Computed values

Sb2SSeTe [R3m] (-0.75% biaxial strain in the (0001) plane) was studied in B3LYP (remark: doubtful: the step to a band edge, which was taken from another method's bands, may not hold here), where its calculated E_gap equals 1.09 eV.
cubic SrTiO3 [Pm-3m] (+1% uniaxial strain along [111]) was studied in PBE, where its calculated E_gap equals 1.92 eV. Experimentally, unstrained SrTiO3 (Pm-3m) has a band gap of 3.2 eV (bulk).